Computed values

Cl<sub>2</sub>ILi [No. 194] / r²SCAN+D3(BJ)-ATM / theoretical energy band gap 0.98 eV
Ag<sub>3</sub>PtTa<sub>2</sub> [No. 166] / HSE06 / theoretical energy band gap 0.00 eV